Computed values

an O vacancy near the interface of Al2O3 on In-terminated InP(001), 5.8 Å into the amorphous Al2O3 from interface 1, the upper cation-terminated (001) face of InP against Al2O3, at a site bonded to 3 Al; HSE (remark: one site in one model; one charge is only metastable; a nearby site is lower; a lower state of another sort isn't counted; not converged with the cell's size; a lower structure may be missing; this method missed its lab check; includes rebonding); vertical transition level relative to the valence band maximum of InP, q = +1 → +2 0.43 eV; Franck-Condon shift in the final state of the +1 → +2 charge transition 2.05 eV; ΔQ between the relaxed geometries of charge states +2 and +1 20.8 amu^½ Å